At the r2SCAN+U level, Cs3NaPu2I9 in C2/m shows a first-neighbor distance r(Na–I) of 3.08 Å, a first-neighbor distance r(Pu–I) of 3.10 Å and a first-neighbor distance r(Cs–I) of 4.12 Å.